Calculations on orthorhombic Cs2HfO3 (space group Cmcm) with r2SCAN+rVV10 yield a volume of 25 Å³/atom.
Calculations on Cs7NaPt4Br8Cl16 (space group Cmm2) with HSEsol yield a volume of 31 Å³/atom.
With r2SCAN meta-GGA, we obtain for rhombohedral Ni2ZnGe3 (space group R3m) a volume of 15 Å³/atom.
With r2SCAN meta-GGA, we obtain for AcNi2B2C (space group I4/mmm) a volume of 12 Å³/atom.